| formula | system | functional | TS bond length of the new H-C bond [Å] | C-C distance at the transition state (a bond that the reaction breaks) [Å] | lower bound on the imaginary frequency of the transition state [cm^-1] |
|---|---|---|---|---|---|
| otherwise H-covered 4H-SiC(000-1) | reaction H(g) + CH3* → CH4(g) (abstraction by a radical) at a surface C atom, a neighbouring C bears H, 0.98 nm² cell | r2SCAN+rVV10 | 1.50 | 1.90 | 1278 |